First-principles data

Task: estimate the r²SCAN+rVV10 result for a lone phosphorus adatom on monolayer MoTe2.
Answer: distance to the nearest Te atom (at its lowest site) 2.36 Å, height above the clean surface's outermost atom (at its lowest site) 2.24 Å, Bader charge (at its lowest site) -0.24 e and magnitude of its Hirshfeld spin moment (at its lowest site) 0.81 μB